DFT results

orthorhombic HgCu2SiTe4 (Pmn2_1), temperature: 600, bands: hse06, carriers: holes, doping: 19 by strained cells' stresses (r²SCAN+rVV10) => longitudinal modulus used as AMSET input 88 GPa